We ran vdW-DF-cx on YCu4In (F-43m) (remark: doubtful: it includes the strain energy of another functional's geometry) and found that its formation energy is -0.32 eV/atom. We ran r2SCAN meta-GGA on GeSbTi6 (Amm2, #38) (superlattice, 1/1 stacking) and found that its density is 5.945 g/cm³, its mean distance to the nearest neighbour is 2.729 Å, its lattice constant a is 4.652 Å, its lattice constant b is 5.521 Å, its lattice constant c is 10.48 Å and its mean distance from Sb to its 12 nearest neighbours is 2.890 Å.